DFT results

MoTiTe4 (P-6m2) | LDA (VWN) | density of states within about 0.2 eV of the Fermi level: 0.367 states/eV per atom
delta′-Ti2N (I41/amd), -0.8% biaxial strain in the (001) plane | DFT (LDA) | density of states within about 0.2 eV of the Fermi level: 0.405 states/eV per atom
tetragonal tungsten silicide (I4/mmm) | DFT (LDA) | density of states within about 0.2 eV of the Fermi level: 0.082 states/eV per atom
PdTiSi4 (F222), at 20 GPa | DFT-PBE | density of states within about 0.2 eV of the Fermi level: 0.534 states/eV per atom
HgAg (P213) | DFT-PBE | density of states within about 0.2 eV of the Fermi level: 0.276 states/eV per atom
Ge3Sn (R3m) | WC | density of states within about 0.2 eV of the Fermi level: 0.088 states/eV per atom
GST-124 (GeSb2Te4) (R-3m) | DFT-PBE (remark: doubtful) | density of states within about 0.2 eV of the Fermi level: 0.327 states/eV per atom
TiGeCSi (P3m1) | vdW-DF-cx | density of states within about 0.2 eV of the Fermi level: 0.131 states/eV per atom
ZnPbTe2 (R-3m), at 1 GPa | DFT (LDA) | density of states within about 0.2 eV of the Fermi level: 0.193 states/eV per atom | mean Fermi velocity: 6.251 10⁵ m/s
Ag3Ir (Pmm2), on the lattice of CoAg3 | DFT-PBE | density of states within about 0.2 eV of the Fermi level: 0.797 states/eV per atom
ScRuCd2 (Fm-3m), on the lattice of ScRuGa2 | DFT-PBEsol | density of states within about 0.2 eV of the Fermi level: 1.003 states/eV per atom | mean Fermi velocity: 3.439 10⁵ m/s
Si3GeGa2 (F222) | DFT (r2SCAN) | density of states within about 0.2 eV of the Fermi level: 0.342 states/eV per atom
MgCu2-type V2Zr | DFT (r2SCAN) | density of states within about 0.2 eV of the Fermi level: 2.033 states/eV per atom | elastic constant C11: 147.7 GPa | elastic constant C12: 142.6 GPa | elastic constant C44: -8.89 GPa
Ru3Mo2 (P-3m1) | vdW-DF-C09 | density of states within about 0.2 eV of the Fermi level: 1.002 states/eV per atom
GaIn2SbAs4 (I-4), on the lattice of In2GaAlAs4 | DFT-PBEsol | density of states within about 0.2 eV of the Fermi level: 0.338 states/eV per atom
cadmium(II) selenide (CdSe) (Fm-3m), +3.6% uniaxial strain along [111] | PW91 (remark: doubtful) | density of states within about 0.2 eV of the Fermi level: 0.192 states/eV per atom